compound; space group; case; method; remark; result
RuPd3Ge2Si2; P4mm; +0.75% biaxial strain in the (001) plane; MACE-MPA-0 (machine-learned potential); -; "ΔE vs. the undeformed cell 0.936 meV atom⁻¹; average in-plane normal stress (+ tensile, − compressive) 1.341 GPa"
triclinic MgCdHg2Se4; No. 2; +2.4% biaxial strain in the (010) plane; PET-MAD-S 1.6 (machine-learned potential); -; "ΔE vs. the undeformed cell 3.426 meV atom⁻¹; average in-plane normal stress (+ tensile, − compressive) 0.795 GPa"
monoclinic Zn2Si2PSb2As; No. 5; +3% biaxial strain in the (001) plane; r2SCAN; -; "ΔE vs. the undeformed cell 16.53 meV atom⁻¹; average in-plane normal stress (+ tensile, − compressive) 3.631 GPa"
tetragonal MgMnSe2; No. 115; +1% biaxial strain in the (001) plane; PET-OMat-S (machine-learned potential); -; "ΔE vs. the undeformed cell 0.562 meV atom⁻¹; average in-plane normal stress (+ tensile, − compressive) 0.334 GPa"
B2 NiMn; -; +1% biaxial strain in the (001) plane, other dimensions held; MEAM (force field); -; "ΔE vs. the undeformed cell 1.996 meV atom⁻¹; average in-plane normal stress (+ tensile, − compressive) 2.679 GPa"
orthorhombic Sn3S; No. 25; +3% biaxial strain in the (001) plane, other dimensions held; vdW-DF-cx; -; "ΔE vs. the undeformed cell 17.96 meV atom⁻¹; average in-plane normal stress (+ tensile, − compressive) 3.227 GPa"
monoclinic Ge7Si; No. 8; +0.75% uniaxial strain along [100]; Tersoff (force field); -; "ΔE vs. the undeformed cell 0.571 meV atom⁻¹; uniaxial stress (tension positive) 1.122 GPa"
A15 V3Pt; -; -3% uniaxial strain along [111]; MACE-MPA-0 (machine-learned potential); -; "ΔE vs. the undeformed cell 8.623 meV atom⁻¹; uniaxial stress (tension positive) -6.561 GPa"
trigonal Fe5Ge; No. 164; -1% biaxial strain in the (11-20) plane; PBEsol; doubtful; ΔE vs. the undeformed cell 2.802 meV atom⁻¹
hexagonal Co7Ag; No. 187; +2.4% uniaxial strain along [11-20]; EAM (force field); -; "ΔE vs. the undeformed cell 2.346 meV atom⁻¹; uniaxial stress (tension positive) 2.477 GPa"
Hg2SO4; P2/c; +1.2% biaxial strain in the (001) plane; MACE-MPA-0+D3(BJ) (machine-learned potential); -; "ΔE vs. the undeformed cell 0.810 meV atom⁻¹; average in-plane normal stress (+ tensile, − compressive) 0.639 GPa"
Sc2ZrPd; P4/mmm; -0.5% biaxial strain in the (001) plane; PET-OMAD-S (machine-learned potential); -; "ΔE vs. the undeformed cell 0.149 meV atom⁻¹; average in-plane normal stress (+ tensile, − compressive) -0.214 GPa"
WTiIr2O8; Cmm2; +1% biaxial strain in the (100) plane, other dimensions held; r2SCAN; -; "ΔE vs. the undeformed cell 3.860 meV atom⁻¹; average in-plane normal stress (+ tensile, − compressive) 5.944 GPa"
fergusonite LuNbO4; C2/c; +4.5% biaxial strain in the (001) plane, other dimensions held; MACE-MPA-0 (machine-learned potential); -; "ΔE vs. the undeformed cell 40.85 meV atom⁻¹; average in-plane normal stress (+ tensile, − compressive) 10.42 GPa"
rhombohedral Sn4SiGe3; No. 160; -1.5% uniaxial strain along [0001]; MACE-MPA-0 (machine-learned potential); -; "ΔE vs. the undeformed cell 1.346 meV atom⁻¹; uniaxial stress (tension positive) -1.012 GPa"
trigonal In2Ga2PSb3; No. 156; -2.4% biaxial strain in the (0001) plane; HSE06; -; "ΔE vs. the undeformed cell 11.89 meV atom⁻¹; average in-plane normal stress (+ tensile, − compressive) -2.837 GPa"
triclinic Ag3AuHg2O8; No. 2; -1% uniaxial strain along [100]; SevenNet-0 (machine-learned potential); -; "ΔE vs. the undeformed cell 0.392 meV atom⁻¹; uniaxial stress (tension positive) -0.891 GPa"
monoclinic Bi4STe5; No. 8; +2.25% shear strain between [010] and [001]; GFN1-xTB (tight binding); -; "ΔE vs. the undeformed cell 1.306 meV atom⁻¹; τ_shear 0.644 GPa"
rhombohedral Ti2CuAl2; No. 160; +2% uniaxial strain along [0001], other dimensions held; EAM (force field); -; "ΔE vs. the undeformed cell 2.536 meV atom⁻¹; uniaxial stress (tension positive) 2.400 GPa"
hexagonal CuZnAs; No. 186; -3% biaxial strain in the (11-20) plane; SevenNet-0 (machine-learned potential); -; "ΔE vs. the undeformed cell 10.45 meV atom⁻¹; average in-plane normal stress (+ tensile, − compressive) -3.276 GPa"
trigonal Sc6AsN5; No. 157; +1% biaxial strain in the (0001) plane; PBEsol; -; "ΔE vs. the undeformed cell 0.806 meV atom⁻¹; average in-plane normal stress (+ tensile, − compressive) 0.778 GPa"
orthorhombic HfZr3NbN5; No. 44; +4.5% shear strain between [001] and [010]; PET-OMat-S (machine-learned potential); -; "ΔE vs. the undeformed cell 6.194 meV atom⁻¹; τ_shear 3.878 GPa"
monoclinic Zr2NiS4; No. 8; -1.5% uniaxial strain along [010]; SevenNet-0 (machine-learned potential); -; "ΔE vs. the undeformed cell 1.186 meV atom⁻¹; uniaxial stress (tension positive) -1.306 GPa"
InAlO3; R3c; -2% biaxial strain in the (10-10) plane; PBEsol; -; "ΔE vs. the undeformed cell 8.425 meV atom⁻¹; average in-plane normal stress (+ tensile, − compressive) -6.687 GPa"
RbIBr2; R-3m; +2.4% uniaxial strain along [0001], other dimensions held; r2SCAN; -; "ΔE vs. the undeformed cell 1.546 meV atom⁻¹; uniaxial stress (tension positive) 0.365 GPa"
tetragonal FeTi2Si2; No. 127; +1.5% biaxial strain in the (100) plane; r2SCAN; doubtful; "ΔE vs. the undeformed cell 4.286 meV atom⁻¹; average in-plane normal stress (+ tensile, − compressive) 3.703 GPa"
tetragonal niobium tetratelluride (NbTe4); No. 124; +2.25% uniaxial strain along [001]; r2SCAN; -; "ΔE vs. the undeformed cell 3.956 meV atom⁻¹; uniaxial stress (tension positive) 1.883 GPa"
tetragonal W3Mo3Pt2; No. 115; +2.4% biaxial strain in the (001) plane; EAM (force field); -; "ΔE vs. the undeformed cell 4.132 meV atom⁻¹; average in-plane normal stress (+ tensile, − compressive) 1.325 GPa"
orthorhombic LaMn2Si2N; No. 65; +1% uniaxial strain along [100]; MACE-MPA-0 (machine-learned potential); -; "ΔE vs. the undeformed cell 1.145 meV atom⁻¹; uniaxial stress (tension positive) 2.546 GPa"
double perovskite MgLa2GeO6; -; -3% biaxial strain in the (0001) plane, other dimensions held; HSE06; doubtful: two programs disagree under PBEsol; ΔE vs. the undeformed cell 29.98 meV atom⁻¹
Zr4SnC2Se; P-6m2; -1.5% biaxial strain in the (0001) plane; SevenNet-l3i5 (machine-learned potential); -; "ΔE vs. the undeformed cell 5.704 meV atom⁻¹; average in-plane normal stress (+ tensile, − compressive) -3.599 GPa"
Fe3Pd2Ni; Imma; +1.6% biaxial strain in the (001) plane; PET-OMat-S (machine-learned potential); -; "ΔE vs. the undeformed cell 3.914 meV atom⁻¹; average in-plane normal stress (+ tensile, − compressive) 2.916 GPa"